Simulation summary

Q: What does r2SCAN-D4/SMD//B3LYP-D4 give for the aqueous cleavage of the Si-N bond of SiH3-NHSiH3 (a cluster model of hydrogen-rich nitride or polysilazane) by F⁻ (3 further explicit waters, etchant at 1 mol/L, associative path) (remark: this method missed its lab check)?
A: The ΔG of the reactant complex vs. separated reactants (25 °C) is 19.1 kJ mol⁻¹, the G_rel of the 1st TS (forming Si–F bond, 25 °C, zero at separated reactants) is 38.0 kJ mol⁻¹, the free-energy difference at 25 °C (first intermediate, an adduct, minus separated reactants) is 35.5 kJ mol⁻¹, the Gibbs free energy of the second transition state (H transfer) relative to the separated reactants at 25 °C is 51.3 kJ mol⁻¹, the relative Gibbs energy of the adduct INT2 (25 °C, separated reactants as zero) is 46.0 kJ mol⁻¹ and the ΔG_PC relative to isolated reactants (T = 25 °C) is 10.3 kJ mol⁻¹.

Q: What does transition-state theory on optB88-vdW//r2SCAN+rVV10 give for the reaction Mo(cht)(CO)3 → Mo(cht)(CO)2* + CO (Mo(cht)(CO)3 = tricarbonyl(cycloheptatriene)molybdenum) on amorphous TiO2 surface with an OH density of 4.1 nm⁻² (at a gas pressure of 10 Pa, in a 1.46 nm² simulation cell) (remark: r2SCAN+rVV10 missed its lab check on sticking probabilities; one patch of a glass that a learned potential made; with estimated vibrations)?
A: The log10 of the net rate per site in s⁻¹ at 150 °C, for this reaction in the absence of competing ones is -8.1, the log10 of the net rate per site in s⁻¹ at 250 °C, for this reaction in the absence of competing ones is -6.9, the log10 of the net rate per site in s⁻¹ at 350 °C, for this reaction in the absence of competing ones is -6.1 and the log10 of the net rate per site in s⁻¹ at 450 °C, for this reaction in the absence of competing ones is -5.4.